First-principles data

Ta₂₇S₅₀ (P1, no. 1) by DFT-r2SCAN => shear modulus μ 46 GPa, Young's modulus 112 GPa
Au3In20VSe32 (Cm) by r2SCAN+rVV10 => shear modulus μ 12 GPa, Young's modulus 31 GPa
HoNiGe₂ (Cmcm, no. 63) by DFT-r2SCAN => shear modulus μ 44 GPa, Young's modulus 117 GPa
Sr₃(BO₃)₂ (R3̄c, no. 167) by DFT-r2SCAN => shear modulus μ 20 GPa, Young's modulus 56 GPa